Crystal, System, Theory, Remark, Result
Al(CH3)3 adsorbed on Al/Co-terminated CoAl(110) precovered with 3.3 PF3 per nm², 0.91 nm² cell, r2SCAN+rVV10//rev-vdW-DF2, the same calculation in rev-vdW-DF2 missed its lab check on clean surfaces; it may split as it lands; the slab's lower magnetic state isn't used, chemisorption or physisorption energy (negative if bound) -1.31 eV
"AlI(ads) on (Al,Rh)-terminated RhAl(110) with P preadsorbed at 7.9 nm⁻²", 1.01 nm² cell, r2SCAN+rVV10//rev-vdW-DF2, the same calculation in rev-vdW-DF2 missed its lab check on clean surfaces; the surface itself rearranges; the layer rearranges into a lower form than its reference; the search may have missed a lower arrangement of the layer, chemisorption or physisorption energy (negative if bound) -2.77 eV; coverage-induced change in adsorption energy from the clean surface (positive if weaker) 0.86 eV
"SiHMe3 adsorbed on hydroxylated wurtzite ZnO(0001), with 5.6 bridging OH per nm²", "coverage 0.92 per nm², intact", HSE06-D3//r2SCAN+rVV10, "not checked against measurements; the slab has an unscreened polarization field; at best metastable, as a reacted form is lower in r2SCAN+rVV10", "E_slab+ads − E_slab − E_ads,free -0.61 eV"
"CH3CH2CH2N(CH3)CH3/NiSi(010) (Ni/Si-terminated, axis convention b < a < c)", -, RPBE//rev-vdW-DF2, the same calculation in rev-vdW-DF2 missed its lab check, "chemisorption or physisorption energy (negative if bound) 0.06 eV; formation energy relative to CH4(g), NH3(g) and H2(g) 4.82 eV"
"SiMe2(NMe2)2 adsorbed on hydroxylated bixbyite In2O3(111), with 3.4 bridging OH per nm²", "coverage 0.56 per nm², intact", rev-vdW-DF2//r2SCAN+rVV10, not checked against measurements, "E_slab+ads − E_slab − E_ads,free -1.01 eV"
HI adsorbed on Mo(110) already carrying 10.7 F adatoms per square nanometre, 1.12 nm² cell, rev-vdW-DF2, this method missed its lab check on clean surfaces; an adsorbed state may be short-lived; the layer has a lower arrangement that the search missed, chemisorption or physisorption energy (negative if bound) -0.58 eV; coverage-induced change in adsorption energy from the clean surface (positive if weaker) 0.33 eV
adsorbed HCOOH on bare Pt(111), "coverage 0.94 per nm², intact", r2SCAN+rVV10, this method missed its lab check, "E_slab+ads − E_slab − E_ads,free -0.77 eV"
MoO2Br2 on the Si-terminated (112) surface of tetragonal MoSi2 bearing 4.0 N(CH3)2 species per nm², 1.24 nm² cell, rev-vdW-DF2, this method missed its lab check on clean surfaces; the surface itself rearranges, chemisorption or physisorption energy (negative if bound) -2.56 eV
SiH4 on Ru/Si-terminated CsCl-type RuSi(110) precovered with 14.4 F atoms per square nanometre, 0.97 nm² cell, rev-vdW-DF2, "this method missed its lab check on clean surfaces; the surface itself rearranges; an adsorbed state may be short-lived; only a state on top of the layer, and a chemisorbed one may have been missed; it may split as it lands; the layer has a lower arrangement that the search missed; may include a further rebuilding of the surface; the layer is metastable", chemisorption or physisorption energy (negative if bound) -0.17 eV
SiBr3I adspecies on the Si termination of Mo5Si3(110), -, r2SCAN+rVV10//rev-vdW-DF2, the same calculation in rev-vdW-DF2 missed its lab check, "chemisorption or physisorption energy (negative if bound) -0.77 eV; formation energy relative to HBr(g), SiH4(g), HI(g) and H2(g) -3.79 eV"
XeF2 adsorbed on a free monolayer of WS2, "coverage 0.72 per nm², intact", rev-vdW-DF2//r2SCAN+rVV10, not checked against measurements, "E_slab+ads − E_slab − E_ads,free -0.23 eV"
H2* on I-precovered Al-terminated γ-TiAl(110) (7.3 I per nm²), 1.37 nm² cell, rev-vdW-DF2, this method missed its lab check on clean surfaces; the surface itself rearranges; the layer rearranges into a lower form than its reference; an adsorbed state may be short-lived; the search may have missed a lower arrangement of the layer; may include a further rebuilding of the surface, chemisorption or physisorption energy (negative if bound) -0.05 eV; coverage-induced change in adsorption energy from the clean surface (positive if weaker) 0.00 eV